Simulation summary

r2SCAN+rVV10 gives Cs2Be2AsP (Cm) an E_hull of 1 meV per atom, a cohesion energy of 3.26 eV/atom and a ρ of 3.91 g/cm3. r²SCAN predicts that Ca2Au2In (P4/mbm) has an absolute value of the nuclear quadrupole coupling constant of indium of 155 MHz and a position of the highest-frequency peak in the indium NQR spectrum of 25.8 MHz.